Calculated properties

rev-vdW-DF2 gives cyclo[CH2CH2CH2CH2CH2CH2CH2CH2] adsorbed on Ru(0001) (remark: this method missed its lab check on binding energies) an adsorption Gibbs free energy ΔG_ads(T, p) at T = 200 °C and p = 10 Pa, harmonic approximation of 0.35 eV, an adsorption Gibbs free energy ΔG_ads(T, p) at T = 300 °C and p = 10 Pa, harmonic approximation of 0.60 eV and an adsorption Gibbs free energy ΔG_ads(T, p) at T = 400 °C and p = 10 Pa, harmonic approximation of 0.86 eV.
optB88-vdW//rev-vdW-DF2 gives adsorbed cyclo-CH2CH2CH2CH2CH2CH2CH2CH2 on the (211) surface of iridium (remark: the same calculation in rev-vdW-DF2 missed its lab check on binding energies) an adsorption Gibbs free energy ΔG_ads(T, p) at T = 200 °C and p = 10 Pa, harmonic approximation of 0.13 eV, an adsorption Gibbs free energy ΔG_ads(T, p) at T = 300 °C and p = 10 Pa, harmonic approximation of 0.39 eV and an adsorption Gibbs free energy ΔG_ads(T, p) at T = 400 °C and p = 10 Pa, harmonic approximation of 0.64 eV.